When Er2(SeO3)3 (P-1) is calculated with r²SCAN, the hole eff. mass (16° from [1−10]) is 1.9 m_e, the mh at 22° to [100] is 5.2 m_e and the hole eff. mass (13° from c) is 7.7 m_e. We ran r2SCAN+U on PdNiPb2O6 (R3, rhombohedral) and found that its basal-plane hole effective mass is 2.2 m_e and its c-axis hole mass mh,c is 5.3 m_e. We ran r²SCAN on VFeTlSe3 (P2_1/m, monoclinic) and found that its hole mass along the b-axis is 1.2 m_e, its hole eff. mass (4° from [10−1]) is 17 m_e and its hole eff. mass (15° from [101]) is 21 m_e. When Mn3Ti3Te2O16 (Cm) is calculated with r2SCAN+U, the hole mass along the b-axis is 3.4 m_e and the mh* (∥ a) is 4.5 m_e.